Computed values

| Crystal | Space group | Case | experiment | Theory | Result |
|---|---|---|---|---|---|
| orthorhombic Ga$_2$AlAs$_2$Sb | Imm2 | - | - | HSE06@PBE | theoretical minimum direct band gap 0.870 eV |
| cubic magnesia | Fm$\bar{3}$m | (110)-oriented surface, t$_{film}$ = 14.9 Å | MgO (Fm-3m): surface energy = 1.2 J/m² (experimental) | DFT (PBEsol) | surface formation energy 2.32 J m-2 |